According to r2SCAN+rVV10, MnPS4 in C2/m has an elastic stiffness C46 of -28.3 GPa.
According to r2SCAN+rVV10, C18H10F12I2N2 in #2 has an elastic stiffness C45 of -5.8 GPa, an elastic stiffness C46 of -6.9 GPa and an elastic stiffness C56 of 6.2 GPa.
According to DFT (r2SCAN), CsMn(SCN)3 in #14 has an elastic stiffness C44 of 5.8 GPa, an elastic stiffness C55 of 2.4 GPa, an elastic stiffness C66 of 7.5 GPa, an elastic stiffness C15 of -0.1 GPa, an elastic stiffness C25 of 0.5 GPa and an elastic stiffness C35 of 0.6 GPa.
At the r2SCAN+rVV10 level, CsTe4 in #14 shows an elastic stiffness C46 of -2.5 GPa.
According to DFT (r2SCAN), Ni3Ge4 in C2/m has an elastic stiffness C44 of 77.6 GPa, an elastic stiffness C55 of 49.9 GPa, an elastic stiffness C66 of 60.7 GPa, an elastic stiffness C15 of -47.5 GPa, an elastic stiffness C25 of 13.5 GPa and an elastic stiffness C35 of -15.2 GPa.
At the DFT (r2SCAN) level, Pr2SnS5 in #55 shows an elastic stiffness C11 of 113 GPa, an elastic stiffness C12 of 37.8 GPa, an elastic stiffness C13 of 60.5 GPa, an elastic stiffness C22 of 95.5 GPa, an elastic stiffness C23 of 72.6 GPa and an elastic stiffness C33 of 153 GPa.
According to DFT (r2SCAN), CaRhPd in #74 has an elastic stiffness C11 of 197 GPa, an elastic stiffness C12 of 82.4 GPa, an elastic stiffness C13 of 111 GPa, an elastic stiffness C22 of 180 GPa, an elastic stiffness C23 of 80.4 GPa and an elastic stiffness C33 of 161 GPa.
At the r2SCAN+rVV10 level, C24H28B2CaN16O2 in P-1 shows an elastic stiffness C44 of 8.2 GPa, an elastic stiffness C55 of 7.7 GPa, an elastic stiffness C66 of 10.4 GPa, an elastic stiffness C14 of -3.0 GPa, an elastic stiffness C15 of 0.4 GPa and an elastic stiffness C16 of 3.1 GPa.
According to DFT (r2SCAN), Ba2In2Sn in C2/m has an elastic stiffness C11 of 51.1 GPa, an elastic stiffness C12 of 15.2 GPa, an elastic stiffness C13 of 17.0 GPa, an elastic stiffness C22 of 57.2 GPa, an elastic stiffness C23 of 22.3 GPa and an elastic stiffness C33 of 49.7 GPa.
According to DFT (r2SCAN), Li2W2O7 in #2 has an elastic stiffness C24 of 9.2 GPa, an elastic stiffness C25 of 4.1 GPa, an elastic stiffness C26 of 2.1 GPa, an elastic stiffness C34 of 5.2 GPa, an elastic stiffness C35 of -5.9 GPa and an elastic stiffness C36 of -7.9 GPa.
At the DFT (r2SCAN) level, Y2NiAl4Ge2 in #139 shows an elastic stiffness C11 of 180 GPa, an elastic stiffness C12 of 56.7 GPa, an elastic stiffness C13 of 47.1 GPa, an elastic stiffness C33 of 212 GPa, an elastic stiffness C44 of 60.7 GPa and an elastic stiffness C66 of 76.7 GPa.
According to r2SCAN+rVV10, C18H20Cl6N2O2Pt in P-1 has an elastic stiffness C44 of 8.2 GPa, an elastic stiffness C55 of 4.9 GPa, an elastic stiffness C66 of 4.0 GPa, an elastic stiffness C14 of -2.4 GPa, an elastic stiffness C15 of -0.3 GPa and an elastic stiffness C16 of 0.7 GPa.